A neutral Bi atom on Ge's site in 2×1-reconstructed clean Ge(001) surface at −3.0% biaxial in-plane strain (surface supercell of 1.20 nm²) was studied in r²SCAN+rVV10 (remark: this method missed its lab check), where its layer-9-to-layer-2 segregation energy, negative values favour segregation equals -1.03 eV, its E(layer 3, between dimer rows) − E(layer 9) equals -0.50 eV, its segregation energy from layer 9 to layer 4 (between dimer rows), negative if favorable equals -0.44 eV, its energy of the atom in the fourth layer under a dimer row relative to the ninth layer equals -0.36 eV and its E(layer 6) − E(layer 9) equals -0.19 eV.